DFT results

Calculations on Cu$_3$POSe$_3$ (No. 8) with r2SCAN meta-GGA yield a harmonic mean of the directional hole effective masses of 0.588 m_e.
With rVV10, we obtain for C$_{16}$H$_{16}$N$_2$Te$_4$ (No. 2) (remark: doubtful) a harmonic mean of the directional hole effective masses of 1.810 m_e.
Calculations on IBr$_3$ (No. 2) with rev-vdW-DF2 yield a harmonic mean of the directional hole effective masses of 1.843 m_e.
Calculations on C$_8$H$_7$SbO$_2$ (No. 4) with rVV10 (remark: doubtful) yield a harmonic mean of the directional hole effective masses of 4.987 m_e.
Calculations on PbHg$_3$Te$_4$ (No. 160) with LAK (remark: doubtful: the gap is so narrow that the bands may be inverted) yield a harmonic mean of the directional hole effective masses of 0.131 m_e.
With GGA-PBEsol, we obtain for cubic Ba$_2$BiTaO$_6$ (No. 225) (at 2.5 GPa) a harmonic mean of the directional hole effective masses of 0.350 m_e.
Calculations on thortveitite-type magnesium diarsenate with GGA-PBEsol yield a harmonic mean of the directional hole effective masses of 1.325 m_e and a median photon energy hν for optical transitions of 9.761 eV.
Calculations on scheelite SrWO4 (I41/a) (+4.5% shear strain between [001] and [100]) with rMGGAC (remark: doubtful) yield a harmonic mean of the directional hole effective masses of 2.576 m_e.
With GLLB-SC, we obtain for α-silver gallate (No. 166) a harmonic mean of the directional hole effective masses of 0.901 m_e.
Calculations on LiLa$_2$AuO$_2$Se$_2$ (No. 115) with r2SCAN meta-GGA yield a harmonic mean of the directional hole effective masses of 0.556 m_e.
Calculations on AlBiO3 (C2/m) (on the lattice of ScBiO3) with WC yield a harmonic mean of the directional hole effective masses of 1.800 m_e.
Calculations on Mn$_2$GeCl$_6$ (No. 12) with HISS yield a harmonic mean of the directional hole effective masses of 1.507 m_e and a maximum local spin moment of 4.645 μ_B.